corundum-type V2O3 [R-3c], (11-20) surface, 4.8 Å film by GGA-PBEsol (remark: doubtful) → surface energy γ 1.5 J m-2